Computed values

## CrB-type NiB (010) on tetragonal ZnGa2S4 (100)
r2SCAN+rVV10 results
remark: this method failed a lab check: work of separation
ideal work of separation (W_sep): 0.73 J/m2

## Cu (111)/SrMoO4 (001) interface
r2SCAN+rVV10 results
remark: this method failed a lab check: a work of adhesion's change between two substrates
separation work: 0.63 J/m2
W_ad (capped at 2γ_metal): 0.63 J/m2
equilibrium contact angle: 131 deg

## Cu(001) on HfSiO4(101) (zircon structure)
r2SCAN+rVV10 results
remark: this method failed a lab check: a work of adhesion's change between two substrates
separation work: 1.19 J/m2
W_ad (capped at 2γ_metal): 1.19 J/m2
equilibrium contact angle: 114 deg

## cubic CdS (110) on orthorhombic SrGd2O4 (001)
r2SCAN+rVV10 results
ideal work of separation (W_sep): 0.74 J/m2
shortest interatomic distance across the interface: 2.19 Å
dipole potential step across the interface: 0.89 eV